Computed values

Calculations on cyclo[C(CH3)N(CH3)SiHN(CH3)] adsorbed on Ni/Si-terminated NiSi(010) (axes b < a < c) with RPBE//rev-vdW-DF2 (remark: the same calculation in rev-vdW-DF2 missed its lab check) yield an E_form using CH4, NH3, SiH4 and H2 gases as references of 4.78 eV.
Calculations on O interstitial in an amorphous Ga-Zn mixed oxide (Ga:Zn = 1:1 by moles of metal) (site stable as a peroxide at charge 0, O coordinated by Ga (1.92 Å) and Ga (1.93 Å), its partner O by Zn (2.04 Å) and Zn (2.13 Å), with E_F at the CBM and the chemical potential taken from ½O2) with HISS (remark: a learned potential made the glass; not checked against measurements, and a related check on crystals missed; one site in one model; may include the glass's own relaxation; includes a lasting rearrangement of the glass) yield a formation energy in charge state -2 of -2.68 eV.
With rev-vdW-DF2, we obtain for Ru(CH3C(CH)C(CH2)CH3) adsorbed on Ru/Si-terminated CsCl-type RuSi(110) precovered with 14.4 Si per nm² (0.97 nm² cell) (remark: this method missed its lab check on clean surfaces; the surface itself rearranges; an adsorbed state may be short-lived) a formation energy relative to Ru(s), CH4(g) and H2(g) of 4.56 eV.
With RPBE//rev-vdW-DF2, we obtain for SiBr3 on Si-terminated Mo5Si3(110) (remark: the same calculation in rev-vdW-DF2 missed its lab check) an E_form (ref. HBr(g), SiH4(g), H2(g)) of -1.85 eV.
With optB88-vdW//rev-vdW-DF2, we obtain for Hf(HN(CH3)2)(N(CH3)2)Cp(NH) adsorbed on Hf/N-terminated HfN(100) (remark: the same calculation in rev-vdW-DF2 missed its lab check; some starts fell apart, so it may be short-lived) a formation energy (reference phases: Hf(s), CH4(g), NH3(g), H2(g)) of 4.18 eV.
Calculations on CHOH(ads) on PF3-precovered Rh(111) with a PF3 areal density of 3.0 × 10^14 cm⁻² (lateral cell area: 1.01 nm²) with RPBE//rev-vdW-DF2 (remark: the same calculation in rev-vdW-DF2 missed its lab check on clean surfaces; an adsorbed state may be short-lived) yield an E_form (ref. CH4(g), H2O(g), H2(g)) of 1.96 eV and a change in adsorption energy relative to the clean surface (positive = weaker binding) of 0.05 eV.
With optB88-vdW//rev-vdW-DF2, we obtain for Pt(CH3)(CO)2/Pt(111) (remark: the same calculation in rev-vdW-DF2 missed its lab check; a ligand is bound by another atom than usual) a formation energy (reference phases: Pt(s), CH4(g), H2O(g), H2(g)) of 2.97 eV.
Calculations on an interstitial H atom near the interface of an Al2O3 layer on Si(001) (0.8 Å into the Si from interface 1, the upper (001) face of Si against Al2O3, bonded to 1 O at charge +1, bonded to 1 Si at charge -1, Fermi level at the VBM of Si, against H2 molecules) with HISS (remark: one site in one model; its rebonding leaves an atom further out short of a bond; not checked against measurements) yield a defect formation energy in charge state -1 of 2.58 eV.
Calculations on HCOO(ads) on N(CH3)2-precovered Mo(110) with a N(CH3)2 areal density of 2.7 × 10^14 cm⁻² (lateral cell area: 1.12 nm²) with r2SCAN+rVV10//rev-vdW-DF2 (remark: the same calculation in rev-vdW-DF2 missed its lab check on clean surfaces) yield an E_form (ref. H2O(g), CH4(g), H2(g)) of -0.22 eV and a change in adsorption energy relative to the clean surface (positive = weaker binding) of -0.12 eV.
Calculations on a silicon vacancy (V_Si) in the vicinity of the Si(001)-HfSiO4 interface (depth 8.6 Å into Si measured from interface 1, the upper Si(001) face facing HfSiO4, site bonded to 4 Si, Fermi energy at the Si VBM, μ_Si referenced to Si) with hybrid DFT (HSE06) (remark: one site in one model; the defect moves or rebonds away from this site; not converged with the cell's size; not checked against measurements) yield a defect formation energy in charge state -1 of 4.74 eV.
With HISS, we obtain for a silicon vacancy (V_Si) in the vicinity of the Si(111)-Si3N4 interface (0.7 Å into the Si from interface 1, at a site bonded to 1 N + 3 Si, Fermi level at the VBM of Si, against Si) (remark: one site in one model; not checked against measurements) a defect formation energy in charge state -2 of 7.08 eV.
With hybrid DFT (HSE06), we obtain for interstitial H near the interface of SiO2 on Si0.75Ge0.25(110) strained to Si (0.2 Å into the Si0.75Ge0.25 from interface 1, bonded to 1 Si at charge +1, bonded to 1 Si at charge -1, Fermi level at the VBM of Si0.75Ge0.25, against H2 molecules) (remark: one site in one model; not checked against measurements) a defect formation energy in charge state +1 of 0.48 eV.